Within r2SCAN+rVV10, antiperovskite La3InC is found to have a mass per unit volume of 6.31 g cm⁻³, an E_coh of 5.07 eV per atom and a DOS at the Fermi level of 0.56 per eV per atom.
Within r2SCAN+U, monoclinic CsCoO2 [C2] is found to have a mass per unit volume of 5.15 g cm⁻³ and a formation energy ΔEcp relative to the most competing phases of 30 meV atom⁻¹.
rhombohedral Ta2FeB7 [R-3m] was studied in r2SCAN, where its mass per unit volume equals 9.68 g cm⁻³, its formation energy ΔEcp relative to the most competing phases equals 110 meV atom⁻¹, its E_coh equals 6.82 eV per atom and its DOS at the Fermi level equals 0.26 per eV per atom.
C2S2Cl4 [P21/c] was studied in r2SCAN+D4, where its mass per unit volume equals 2.16 g cm⁻³ and its formation energy ΔEcp relative to the most competing phases equals 219 meV atom⁻¹.
Within r2SCAN+rVV10, tetragonal CaLa2Te4 [I-42d] is found to have a mass per unit volume of 6.13 g cm⁻³, a formation energy ΔEcp relative to the most competing phases of 19 meV atom⁻¹ and an E_coh of 4.83 eV per atom.
hexagonal LaCdSn [P6_3/mmc] was studied in r2SCAN, where its mass per unit volume equals 7.31 g cm⁻³, its formation energy ΔEcp relative to the most competing phases equals 74 meV atom⁻¹, its E_coh equals 3.41 eV per atom and its DOS at the Fermi level equals 0.60 per eV per atom.
monoclinic CaRhF7 [P2_1] was studied in r2SCAN, where its mass per unit volume equals 3.49 g cm⁻³, its formation energy ΔEcp relative to the most competing phases equals 7 meV atom⁻¹ and its E_coh equals 3.96 eV per atom.
Within PBE, orthorhombic TaWB2 [Amm2] is found to have a mass per unit volume of 14.72 g cm⁻³, a formation energy ΔEcp relative to the most competing phases of -13 meV atom⁻¹, an E_coh of 7.86 eV per atom and a DOS at the Fermi level of 0.36 per eV per atom.
monoclinic Fe8Rh3Al [Pm] was studied in r2SCAN, where its mass per unit volume equals 8.60 g cm⁻³, its E_coh equals 5.04 eV per atom and its DOS at the Fermi level equals 0.428 per eV per atom.
Within r2SCAN+U, tetragonal GaCrSbO6 [P4_2nm] is found to have a mass per unit volume of 6.07 g cm⁻³ and a formation energy ΔEcp relative to the most competing phases of 27 meV atom⁻¹.
tetragonal WMo2Si6 [I4/mmm] was studied in r2SCAN, where its mass per unit volume equals 7.51 g cm⁻³, its formation energy ΔEcp relative to the most competing phases equals 0 meV atom⁻¹, its E_coh equals 5.67 eV per atom and its DOS at the Fermi level equals 0.07 per eV per atom.
L10 CoNi was studied in r2SCAN, where its mass per unit volume equals 9.19 g cm⁻³, its formation energy ΔEcp relative to the most competing phases equals 3 meV atom⁻¹, its E_coh equals 4.70 eV per atom and its DOS at the Fermi level equals 0.62 per eV per atom.